Simulation summary

r²SCAN+rVV10 run on BeGa2O4 (100) surface [Pnma, orthorhombic] finished: γ_surf = 1.88 J m-2
DFT (r2SCAN) run on TaI3Br [C2/m], (001) surface finished: γ_surf = 0.03 J m-2
DFT (r2SCAN) run on Gd3GaO6 (110) surface [Cmc2_1, orthorhombic] finished: γ_surf = 1.06 J m-2
r²SCAN+U run on GaVO4 (gallium orthovanadate) [P3_121, trigonal], (01-12)-oriented surface finished: γ_surf = 0.70 J m-2